DFT results

cubic ZrHfBa₂O₆ in Fm3̄m, #225 | r2SCAN meta-GGA | ion-clamped dielectric constant (r²SCAN) 4.41
LiBePO4 in I-4 | r2SCAN meta-GGA | ion-clamped dielectric constant (r²SCAN) 2.52
monoclinic CdCaB₂O₅ in Pc, #7 | r2SCAN meta-GGA | ion-clamped dielectric constant (r²SCAN) 3.07
rhombohedral GaInZnS₄ in R3m, #160 | r2SCAN meta-GGA | ion-clamped dielectric constant (r²SCAN) 7.03
orthorhombic Ni₃Cs₂Se₄ in Fmmm, #69 | r2SCAN meta-GGA | ion-clamped dielectric constant (r²SCAN) 7.04
hexagonal PbCa₂Cl₆ in P6̄, #174 | r2SCAN meta-GGA | ion-clamped dielectric constant (r²SCAN) 3.93
orthorhombic Al₄CaSrO₈ in Imm2, #44 | r2SCAN meta-GGA | ion-clamped dielectric constant (r²SCAN) 2.84
triclinic Be₂(BO₃)F·H₂O in P1, #1 | r2SCAN meta-GGA | ion-clamped dielectric constant (r²SCAN) 2.16